formula, symmetry, system, functional, remark, result
TiSi2 (titanium disilicide), "Fddd, No. 70", "H bound to the Si vacancy, H coordination: 1 Si + 2 Ti, incl. E_f of the Si vacancy, μ_H from H2(g), μ_Si from elemental Si", RPBE on rescaled r2SCAN geometries, not checked against measurements, solution energy (without zero-point energy) 2.32 eV; solution energy (with zero-point energy from r2SCAN) 2.36 eV
Ti2N (dititanium nitride), "P42/mnm, No. 136", Co_N center, optB86b-vdW on r2SCAN geometries, not checked against measurements, solution energy (against bulk Co and N2) 6.10 eV
an extra Li atom in amorphous SiOₓ with x = 1.75, -, "charge +1, Fermi level at mid-gap, mean over cells' lowest sites", r2SCAN+rVV10 on r2SCAN geometries, not checked against measurements; the glass is a bond-switching model, solution energy (against bulk Li) -1.10 eV; solution energy (against a free Li atom) -2.72 eV
MoC (molybdenum monocarbide), "P-6m2, No. 187", Co_Mo center, RPBE on r2SCAN geometries, not checked against measurements, solution energy (against bulk Co and bulk Mo) 2.32 eV
fluorosilicate glass (SiOF) with 7 atomic percent fluorine (model composition Si36F8O68), -, "one N2 molecule, lowest-energy site in one cell, centered 3.18 Å from the nearest atom of the pristine glass, shortest contact N–O 3.00 Å", r2SCAN on r2SCAN+rVV10 geometries, not checked against measurements; the glass is a bond-switching model, "solution energy (from the free gas, negative if bound) -0.08 eV"
Hf (hafnium), "P63/mmc, No. 194", "H_i center, energetically most favorable site, gaseous H2 as the H reservoir", r2SCAN+rVV10 on rescaled r2SCAN geometries, -, solution energy (without zero-point energy) -0.47 eV; solution energy (with zero-point energy from r2SCAN) -0.38 eV
V2AlC (vanadium aluminum carbide), "P63/mmc, No. 194", "H bound to the Al vacancy, H neighboring 3 V, incl. Al vacancy formation, μ_H from H2(g), μ_Al from pure Al", PBEsol on rescaled r2SCAN geometries, not checked against measurements, solution energy (without zero-point energy) 2.05 eV; solution energy (with zero-point energy from r2SCAN) 2.12 eV
Nb4N3, "I4/mmm, No. 139", "W_Nb center, most favorable crystallographically distinct site, rich conditions limited only by the pure elements or spontaneous vacancies, no other intermetallics or compounds included", optB86b-vdW on r2SCAN geometries, not checked against measurements, "solution energy (Nb-rich, W from bulk W) 1.31 eV; solution energy (N-rich, W from bulk W) -0.70 eV"
Si44N62H26 model of a-SiN:H with 20% hydrogen content, -, "one He atom, lowest-energy site in one cell, centered 2.69 Å from the nearest atom of the pristine glass, shortest contact He–H 2.69 Å", rev-vdW-DF2 on r2SCAN+rVV10 geometries, not checked against measurements; the glass is a bond-switching model, "solution energy (from the free gas, negative if bound) -0.06 eV"
a-ZrO2, -, "one He atom, lowest-energy site in one cell, centered 2.38 Å from the nearest atom of the pristine glass, shortest contact He–O 2.45 Å", r2SCAN+rVV10, not checked against measurements; a learned potential made the glass, "solution energy (from the free gas, negative if bound) 0.16 eV; zero-point correction to the solution energy 0.05 eV"
a-SiO2, -, "one Ne atom, lowest-energy site in one cell, centered 2.87 Å from the nearest atom of the pristine glass, shortest contact Ne–O 2.88 Å", r2SCAN+rVV10, not checked against measurements; a learned potential made the glass, "solution energy (from the free gas, negative if bound) -0.15 eV; zero-point correction to the solution energy 0.01 eV"
amorphous SiO2 (densified) containing one interstitial Al atom, -, "q = +2, EF = Eg/2 above the VBM, average of the lowest-energy sites of all cells", HSE06 on r2SCAN geometries, not checked against measurements; the glass is a bond-switching model, solution energy (against a free Al atom) -1.41 eV
amorphous Si4O5N2, -, "one NO molecule, at one cell's lowest site, centred 2.79 Å from the nearest atom of the undisturbed glass, closest contact N to O 2.72 Å", r2SCAN+rVV10, not checked against measurements; a learned potential made the glass; the search can miss sites where the gas takes an electron or reacts; a structure isn't fully relaxed, "solution energy (from the free gas, negative if bound) -0.23 eV; zero-point correction to the solution energy 0.03 eV"
an extra Co atom in organosilicate glass (SiCOH) with two methyl groups to three Si, -, "charge 0, mean over cells' lowest sites", r2SCAN+rVV10 on r2SCAN geometries, not checked against measurements; the glass is a bond-switching model, solution energy (against bulk Co) 3.41 eV; solution energy (against a free Co atom) -1.48 eV
Ni (nickel), "Fm-3m, No. 225", "vacancy-trapped carbon, FM, C–Ni CN = 6, incl. E_f(vacancy), μ_C = μ(diamond)", RPBE, not checked against measurements, solution energy (without zero-point energy) 1.86 eV
Al3Sc (scandium trialuminide), "Pm-3m, No. 221", Mo_Sc center, r2SCAN, not checked against measurements, solution energy (against bulk Mo and bulk Sc) 1.64 eV
a-Al3O3N, -, "one Ar atom, lowest-energy site in one cell, centered 1.54 Å from the nearest atom of the pristine glass, shortest contact Ar–O 2.74 Å", r2SCAN+rVV10, not checked against measurements; a learned potential made the glass; bonds of the glass change, "solution energy (from the free gas, negative if bound) 1.54 eV; zero-point correction to the solution energy 0.04 eV"
interstitial Ir in amorphous Al2O3, -, "q = +2, EF = Eg/2 above the VBM, average of the lowest-energy sites of all cells", HSE06 on r2SCAN geometries, not checked against measurements; a learned potential made the glass; the glass settled further in some cells, solution energy (against a free Ir atom) -2.46 eV
Mo (molybdenum), "Im-3m, No. 229", "Br_i center, lowest-energy site, Br coordinated by 5 Mo, host Mo pushed off lattice sites, relative to Br2 gas", r2SCAN, "not checked against measurements; the small cell strains the interstitial, raising its energy", solution energy (without zero-point energy) 8.63 eV; solution energy (with zero-point energy) 8.67 eV
a-TiO2, -, "one H2O molecule, lowest-energy site in one cell, centered 1.9 Å from the nearest atom of the pristine glass, shortest contact H–O 1.45 Å", r2SCAN+rVV10, "not checked against measurements; a learned potential made the glass; for the intact gas, which may also react with the glass", "solution energy (from the free gas, negative if bound) -0.72 eV; zero-point correction to the solution energy 0.12 eV"
an extra Mg atom in organosilicate glass (SiCOH) with one methyl group to each Si, -, "charge +2, Fermi level at mid-gap, mean over cells' lowest sites", r2SCAN, not checked against measurements; the glass is a bond-switching model, solution energy (against bulk Mg) 0.88 eV; solution energy (against a free Mg atom) -0.83 eV
AuAl2 (purple plague), "Fm-3m, No. 225", "Cl bound to the Au vacancy, Cl neighboring 8 Al, incl. Au vacancy formation, μ_Cl from Cl2(g), μ_Au from pure Au", PBEsol on rescaled r2SCAN geometries, "not checked against measurements; it has a very soft mode at the vacancy, so its vibrations are rough", solution energy (with zero-point energy from r2SCAN) 2.50 eV
a-Al2O3, -, "one He atom, lowest-energy site in one cell, centered 2.54 Å from the nearest atom of the pristine glass, shortest contact He–O 2.58 Å", r2SCAN on r2SCAN+rVV10 geometries, not checked against measurements; a learned potential made the glass, "solution energy (from the free gas, negative if bound) 0.17 eV"
interstitial Zr in amorphous TiN, -, "starting positions at the largest voids, after relaxation, mean over sites", r2SCAN, not checked against measurements; a learned potential made the glass; the glass settled further at some sites, solution energy (against bulk Zr) -1.21 eV